DFT results

According to r²SCAN, carbon substituting for oxygen near the interface of amorphous Al₂O₃ on amorphous InGa₃Zn₂O₈ (depth in a-InGa₃Zn₂O₈ = 1.0 Å, relative to interface 1) (remark: one site in one model; shallow levels aren't counted; includes a wider rearrangement of the stack) has a stable charge state across the a-InGa₃Zn₂O₈ band gap of 6 e.
According to TASK, hafnium substituting for gallium near the interface of amorphous HfO₂ on amorphous InGa₃Zn₂O₈ (distance to interface 1 = 1.4 Å, in a-InGa₃Zn₂O₈, O coordination number 5) (remark: one site in one model; shallow levels aren't counted; includes a wider rearrangement of the stack) has a stable charge state across the a-InGa₃Zn₂O₈ band gap of 1 e.